V4Ba3O13 (space group C2/c, No. 15), Te on the vanadium site
functional: the study of a defect in HSE06 (with r²SCAN's lattice and size correction)
donor level below the CBM (HSE06): 2.68 eV
acceptor transition level of the defect above the valence band maximum (HSE06): 2.00 eV
distance of the deepest charge transition level from the closer band edge, calculated with HSE06: 2.00 eV

moissanite-6H (SiC), O on the Si site
functional: the study of a defect in HSE06 (with r²SCAN's lattice and size correction)
donor level below the CBM (HSE06): 1.77 eV
acceptor transition level of the defect above the valence band maximum (HSE06): 1.64 eV
distance of the deepest charge transition level from the closer band edge, calculated with HSE06: 1.27 eV